## alpha-Al2O3, C-Si pair (C_{Al}–Si_{Al}), C1-symmetric defect with net charge -1
HSE06 at r2SCAN's lattice results
mean distance from C to 2 O neighbours (for the defect's C): 1.416 Å
mean distance from Si to 3 O neighbours (for the defect's Si): 1.614 Å

## reaction Al(CH3)(Cp)* → Al(Cp)* + CH3* on Al-terminated Ni2Al3(10-11)
rev-vdW-DF2 results
remark: this method missed its lab check; the barrier may be too low, as DFT didn't follow the whole path
activation barrier from the adsorbed reactant: 0.40 eV